Calculated properties

TiRh₂Pt₅BeSi [I4mm], (112)-oriented surface | r2SCAN | surface energy: 2.18 J m⁻²
Cs₂NaInAs₂ [Ibam] | r²SCAN+rVV10 | magnetic moment: 0.00 μB per atom